Within r2SCAN+rVV10, Cs2ZrBr3Cl3 in P1, No. 1 (remark: doubtful) is found to have a hole mass (harmonic mean over directions) of 1.817 m_e.
ScB3N4 in P-43m was studied in PET-OMAD-S (machine-learned potential), where its shear modulus (Hill average) equals 131.8 GPa, its Young's modulus (Hill average) equals 339.5 GPa, its elastic constant C11 equals 422.6 GPa, its elastic constant C12 equals 188.0 GPa, its elastic constant C44 equals 142.6 GPa and its Poisson's ratio (Hill average) equals 0.287.